Simulation summary

Ca$_{4}$Te$_{3}$O [Pm$\bar{3}$m] was studied in r2SCAN, where its harmonic mean of the directional hole effective masses equals 0.689 mₑ.
AlYO$_{3}$ [P2$_{1}$/m] was studied in HSE06, where its calculated electronic band gap equals 5.99 eV.
Pd$_{4}$YMg [F$\bar{4}$3m] was studied in mBEEF, where its near-Fermi-level density of states (DOS, window half-width ≈ 0.2 eV) equals 0.394 states/eV per atom.
Within vdW-DF-cx, ordered Sr$_{0.5}$Ca$_{0.5}$O [P4/mmm] (in the unit cell of CaCdO$_{2}$) (remark: without LO-TO splitting) is found to have a maximum zone-center phonon frequency (no LO-TO splitting) of 472 cm⁻¹.
Ga$_{2}$InAlS$_{4}$Se$_{2}$ [P1] was studied in r2SCAN, where its cell volume per atom equals 24.1 Å3/atom.
ordered Mg$_{0.5}$Hg$_{0.5}$Te [P3m1] was studied in PBEsol, where its cell volume per atom equals 34.0 Å3/atom.
YHfCu4Al2 [P-6m2] was studied in HSE06, where its near-Fermi-level density of states (DOS, window half-width ≈ 0.2 eV) equals 0.254 states/eV per atom.
Ti$_{2}$PbO$_{5}$ [C2] was studied in GW (G0W0@PBEsol), where its calculated min. direct gap equals 4.469 eV.